Simulation summary

V2TiSe6, Fe_V in a sheet, 1/6 substitution by TM (remark: doubtful) → electronic DOS in a window of about ±0.4 eV centered on the Fermi energy 0.397 states/eV per atom, spin polarization near the Fermi level 13.51 %, M_tot per cell 2.868 μB, highest spin moment of any atom 0.832 μB
GaCu3La2Ge4 (P-4m2) by HSE06 hybrid DFT → electronic DOS in a window of about ±0.4 eV centered on the Fermi energy 0.196 states/eV per atom
Rh3Sc2Y (P4/mmm) by r²SCAN+D3(BJ) → electronic DOS in a window of about ±0.4 eV centered on the Fermi energy 0.403 states/eV per atom
ordered PtSSe0.5Te0.5 (P2/m), neutral Pt_Te, periodic cell with 24 atoms by HSE03 → electronic DOS in a window of about ±0.4 eV centered on the Fermi energy 0.073 states/eV per atom
MnTa3Mg4N8 (R-3m), P_N (next to 3 Mg and 3 Ta), 1/16 substitution by GGA-PBEsol → electronic DOS in a window of about ±0.4 eV centered on the Fermi energy 0.317 states/eV per atom
IrFeTi2 (P4/mmm) by optB88-vdW → electronic DOS in a window of about ±0.4 eV centered on the Fermi energy 0.808 states/eV per atom, spin polarization near the Fermi level 30.96 %, highest spin moment of any atom 0.906 μB
FeMoO4 (iron(II) molybdate) (F-43m), S_O, 1/16 substitution by GGA-PBEsol → electronic DOS in a window of about ±0.4 eV centered on the Fermi energy 0.394 states/eV per atom, spin polarization near the Fermi level -100 %, M_tot per cell 16 μB, highest spin moment of any atom 3.276 μB
AuZrGe2 (P4/mmm), neutral V_Zr, periodic cell with 32 atoms by SG4 → electronic DOS in a window of about ±0.4 eV centered on the Fermi energy 0.491 states/eV per atom
MoTiSe2Te2 (P3m1), I_Te (next to 3 Mo), 12.5% I doping by r²SCAN+rVV10 → electronic DOS in a window of about ±0.4 eV centered on the Fermi energy 0.508 states/eV per atom
Ag2Al (Cm), neutral Ag vacancy (site 1 of 4), 36-atom cell by TM → electronic DOS in a window of about ±0.4 eV centered on the Fermi energy 0.287 states/eV per atom
Ti2Nb2CN3 (P4mm), neutral C-on-N antisite (site 3 of 3), 32-atom cell by r2SCAN meta-GGA → electronic DOS in a window of about ±0.4 eV centered on the Fermi energy 0.407 states/eV per atom
Ba6PN2 (P-1), neutral V_Ba (next to 3 N), periodic cell with 36 atoms by HSE12s → electronic DOS in a window of about ±0.4 eV centered on the Fermi energy 0.369 states/eV per atom
Ge4Si9C (Cm) by r²SCAN+rVV10+SOC → electronic DOS in a window of about ±0.4 eV centered on the Fermi energy 0.051 states/eV per atom
GaHf3N (Cmcm), neutral V_N, periodic cell with 30 atoms by GGA-PBEsol → electronic DOS in a window of about ±0.4 eV centered on the Fermi energy 0.597 states/eV per atom
Ga3AlN3As (Pm) by HSE12s → electronic DOS in a window of about ±0.4 eV centered on the Fermi energy 0.028 states/eV per atom
Ga2PdPtZr2 (P-6m2), neutral Pt_Zr, periodic cell with 36 atoms by SG4 → electronic DOS in a window of about ±0.4 eV centered on the Fermi energy 0.605 states/eV per atom
pyrite iridium oxide, Cd_Ir, 6.25% Cd doping by r²SCAN+SOC → electronic DOS in a window of about ±0.4 eV centered on the Fermi energy 0.566 states/eV per atom
RuW3Ta4 (Pmmm), neutral V_W (site 2 of 2), periodic cell with 32 atoms by r2SCAN meta-GGA → electronic DOS in a window of about ±0.4 eV centered on the Fermi energy 0.576 states/eV per atom
IrBa (P63/mmc) by mBEEF (remark: doubtful) → electronic DOS in a window of about ±0.4 eV centered on the Fermi energy 0.566 states/eV per atom
Ga2Co3Ge2 (C2/m) by r2SCAN meta-GGA → electronic DOS in a window of about ±0.4 eV centered on the Fermi energy 0.520 states/eV per atom
Fe5Si3 (Im-3m) by PBEsol+SOC → electronic DOS in a window of about ±0.4 eV centered on the Fermi energy 0.627 states/eV per atom, highest spin moment of any atom 2.394 μB, magnitude of the largest atomic orbital magnetic moment 0.048 μB; vs experiment: Fe5Si3 (Mn5Si3 type, P63/mcm): ordered moment = 1.55 μB (for Fe, other of two inequivalent Fe sites)
MoNbTa2S8 (Pmm2) by SCAN+rVV10 → electronic DOS in a window of about ±0.4 eV centered on the Fermi energy 0.514 states/eV per atom
Ti3NbGe8 (C222), W substituting for Ti (site 2 of 2), 1 in 6 by HSE06 hybrid DFT → electronic DOS in a window of about ±0.4 eV centered on the Fermi energy 0.309 states/eV per atom
TiAuAl2 (P4/mmm), Zr substituting for Ti, 8.33% Zr by HISS → electronic DOS in a window of about ±0.4 eV centered on the Fermi energy 0.345 states/eV per atom
YAg6Al4 (P-6m2), neutral Al vacancy (10-fold site), 33-atom cell by r²SCAN+SOC → electronic DOS in a window of about ±0.4 eV centered on the Fermi energy 0.382 states/eV per atom
Ru5Nb2Ta (Pbam), Zr_Ta, 1/4 substitution by HSEsol → electronic DOS in a window of about ±0.4 eV centered on the Fermi energy 0.351 states/eV per atom
Ba7Bi3O2 (I4/mmm), Sb substituting for Bi (9-fold site), 1 in 6 by r²SCAN+SOC → electronic DOS in a window of about ±0.4 eV centered on the Fermi energy 0.458 states/eV per atom
SrLaRu2Ge2 (P4mm), neutral Ru-on-La antisite, 24-atom cell by AM05 → electronic DOS in a window of about ±0.4 eV centered on the Fermi energy 0.772 states/eV per atom
NbW3Al2N6 (P1) by HSE12s → electronic DOS in a window of about ±0.4 eV centered on the Fermi energy 0.293 states/eV per atom
LaYSc6 (P-6m2), Zr substituting for Sc (site 2 of 2), 16.7% Zr by HLE17 → electronic DOS in a window of about ±0.4 eV centered on the Fermi energy 1.851 states/eV per atom
Ca3HfPd4 (P4/mmm) by BEEF-vdW (remark: doubtful) → electronic DOS in a window of about ±0.4 eV centered on the Fermi energy 0.518 states/eV per atom
Ni4V3Si4 (Immm) by SCAN+rVV10 → electronic DOS in a window of about ±0.4 eV centered on the Fermi energy 0.766 states/eV per atom